{"compound": "La on Hf's site in a stack of monoclinic HfO2(001) between TiN(111) electrodes", "system": "2.7 Å from the electrode's outer plane at interface 1, at a site bonded to 6 O, 6.3×10¹³ per cm²", "method": "LAK", "remark": "one site in one model; only its sign was checked against measurements", "ΔΦe, positive for increasing effective work function [eV]": 0.22}